Computed values

ordered Hf0.5Zr0.5V2 (F-43m), neutral Hf vacancy (Vac_{Hf}), 24-atom cell, from the pure elements by DFT (PBEsol) => defect formation energy 3.54 eV
NbVP (P31m), neutral Nb on the vanadium site (Nb_{V}), 27-atom cell, from the pure elements by TM (remark: doubtful: it includes the strain energy of another functional's geometry) => defect formation energy 0.56 eV